Simulation summary

the fragmentation of Si(CH$_{3}$)$_{2}$(OC(CH$_{3}$)(CHC(CH$_{3}$)(O))) adsorbed on Ni(111) into the surface species Si(CH$_{3}$)$_{2}$ and 2,4-pentanedionate (acac: acetylacetonate) was studied in RPBE//rev-vdW-DF2 (remark: not checked against measurements), where its reaction energy E$_{rxn}$, non-interacting separate adsorbates equals 0.15 eV.